{"compound": "ordered HfSi0.5Ge0.5O4", "space_group": "Cmmm, #65", "method": "r²SCAN", "directional harmonic mean hole mass ⟨1/mh*⟩⁻¹ [m₀]": 1.688, "isotropic shear modulus μ (Hill approximation) [GPa]": 135.8, "VRH Young's modulus [GPa]": 346.2, "Poisson's ratio νH in the Hill approximation": 0.275, "longitudinal sound velocity vl (polycrystalline) [km s⁻¹]": 7.519}
{"compound": "Mg2PbCl6", "space_group": "P-31m", "method": "TM", "remark": "doubtful", "directional harmonic mean hole mass ⟨1/mh*⟩⁻¹ [m₀]": 1.356}
{"compound": "ordered CuIn0.5Al0.5O2", "space_group": "P2/m, #10", "method": "mBJ", "remark": "doubtful", "directional harmonic mean hole mass ⟨1/mh*⟩⁻¹ [m₀]": 1.377}
{"compound": "CsRbWO4", "space_group": "I-4", "method": "SCAN+rVV10", "remark": "doubtful", "directional harmonic mean hole mass ⟨1/mh*⟩⁻¹ [m₀]": 7.722}
{"compound": "CsKInBi", "space_group": "R3m", "method": "BLYP", "directional harmonic mean hole mass ⟨1/mh*⟩⁻¹ [m₀]": 0.641}
{"compound": "ordered ZrNBr0.5I0.5", "space_group": "Pmm2, #25", "method": "rev-vdW-DF2", "remark": "doubtful", "directional harmonic mean hole mass ⟨1/mh*⟩⁻¹ [m₀]": 0.441}
{"compound": "K1 Li1 Rb1 Sb1", "space_group": "P-6m2, #187", "method": "r²SCAN", "directional harmonic mean hole mass ⟨1/mh*⟩⁻¹ [m₀]": 0.742}
{"compound": "C9H9ClN2O2", "space_group": "P-1, #2", "system": "ε_biax = +2.4% in the (001) plane, all other strains zero", "method": "r2SCAN+D3(BJ)", "directional harmonic mean hole mass ⟨1/mh*⟩⁻¹ [m₀]": 2.811, "strain energy [meV atom⁻¹]": 0.896, "mean in-plane stress (negative in compression) [GPa]": 0.548}
{"compound": "C2 K1 O6 Tl1", "space_group": "R-3, #148", "method": "PBEsol+D3(BJ)", "remark": "doubtful", "directional harmonic mean hole mass ⟨1/mh*⟩⁻¹ [m₀]": 3.447}
{"compound": "Ag1 Se3 Sr1 Y1", "space_group": "Cmcm, #63", "system": "ε_biax = +1.5% in the (100) plane, all other strains zero", "method": "r²SCAN", "directional harmonic mean hole mass ⟨1/mh*⟩⁻¹ [m₀]": 0.487, "strain energy [meV atom⁻¹]": 3.567, "mean in-plane stress (negative in compression) [GPa]": 1.500}
{"compound": "Cd1 K1 O2 Rb1", "space_group": "I4mm, #107", "system": "-1.5% (001) biaxial strain", "method": "revTPSS", "directional harmonic mean hole mass ⟨1/mh*⟩⁻¹ [m₀]": 2.067, "strain energy [meV atom⁻¹]": 1.559, "mean in-plane stress (negative in compression) [GPa]": -0.601}
{"compound": "RbCdCO3H", "space_group": "P-6m2, #187", "system": "with the lattice vectors of KCdCO3H", "method": "GGA-PBEsol", "remark": "doubtful", "directional harmonic mean hole mass ⟨1/mh*⟩⁻¹ [m₀]": 3.718}
{"compound": "Al1 Ga2 P3", "space_group": "Cm, #8", "system": "P = 3 GPa", "method": "WC", "directional harmonic mean hole mass ⟨1/mh*⟩⁻¹ [m₀]": 0.320}
{"compound": "Au2 Pb1 S4 Si1", "space_group": "I222, #23", "method": "GGA-PBEsol", "remark": "doubtful: it relaxed to a cell whose proportions differ from the given one's by over 8%", "directional harmonic mean hole mass ⟨1/mh*⟩⁻¹ [m₀]": 0.442}
{"compound": "C10H6Se2", "space_group": "P-1", "system": "at 1 GPa", "method": "LDA", "directional harmonic mean hole mass ⟨1/mh*⟩⁻¹ [m₀]": 1.890}
{"compound": "As2 Bi1 Ca4 Cd2 Sb1", "space_group": "Cm, #8", "method": "GLLB-SC", "directional harmonic mean hole mass ⟨1/mh*⟩⁻¹ [m₀]": 0.362}
{"compound": "Ge1 S4 Sc2", "space_group": "C2/m, #12", "method": "GGA-PBEsol", "directional harmonic mean hole mass ⟨1/mh*⟩⁻¹ [m₀]": 0.666}
{"compound": "BiAsSe3", "space_group": "R3m", "method": "MGGAC", "directional harmonic mean hole mass ⟨1/mh*⟩⁻¹ [m₀]": 0.805}
{"compound": "In1 La2 O6 Sc1", "space_group": "C2/m, #12", "method": "r²SCAN", "remark": "doubtful", "directional harmonic mean hole mass ⟨1/mh*⟩⁻¹ [m₀]": 1.364}
{"compound": "K1 Na2 P1", "space_group": "Pmmn, #59", "method": "GGA-PBEsol", "remark": "doubtful: the gap is so narrow that the bands may be inverted", "directional harmonic mean hole mass ⟨1/mh*⟩⁻¹ [m₀]": 0.225}
{"compound": "C6H6In2F2O4", "space_group": "P-1, #2", "system": "P = 1 GPa", "method": "r2SCAN+D3(BJ)", "remark": "doubtful", "directional harmonic mean hole mass ⟨1/mh*⟩⁻¹ [m₀]": 1.454}
{"compound": "wurtzite ZnSe", "space_group": "P63mc", "system": "+3% uniaxial strain along [11-20]", "method": "r²SCAN", "directional harmonic mean hole mass ⟨1/mh*⟩⁻¹ [m₀]": 0.349, "strain energy [meV atom⁻¹]": 4.852, "uniaxial tensile stress (negative in compression) [GPa]": 2.251, "measured": "unstrained ZnSe (zincblende, F-43m): hole mass = 0.6 m_e"}
{"compound": "As1 F1 O1", "space_group": "P21, #4", "system": "-0.5% (010) biaxial strain", "method": "rev-vdW-DF2", "directional harmonic mean hole mass ⟨1/mh*⟩⁻¹ [m₀]": 1.839, "strain energy [meV atom⁻¹]": 0.261, "mean in-plane stress (negative in compression) [GPa]": -0.155}
{"compound": "Cl2 H1 K1", "space_group": "R-3m, #166", "method": "r2SCAN+rVV10", "remark": "doubtful", "directional harmonic mean hole mass ⟨1/mh*⟩⁻¹ [m₀]": 1.913}